DFT results

Formula; Space group; Theory; E_surf [J/m²]
Cd₁₂GeHg₅S₁₂Se₆(0 1 0); Cm; r2SCAN+rVV10; 0.4
La₂Si(112̄1); P6̄2m; r²SCAN; 0.8